Computed values

DD-PBE0 on HSE06 geometries predicts that the Ca(Al)–Ge(Al) pair in α-Al2O3 in R-3c (q = -1, S = 1/2, approximately C3 symmetry) (remark: this charge is never the stable one) has a total net spin on aluminum atoms of 0.02 electrons, a total net spin on calcium atoms of 0.00 electrons, a total net spin on germanium atoms of 0.41 electrons and a total net spin on oxygen atoms of 0.57 electrons.
PBEsol on HSE06 geometries predicts that the Sc(Al)–N(i) pair in AlN (q = 0, S = 1/2, approximate Cs symmetry) has a total net spin on aluminum atoms of 0.10 electrons, a total net spin on nitrogen atoms of 0.91 electrons and a total net spin on scandium atoms of -0.01 electrons.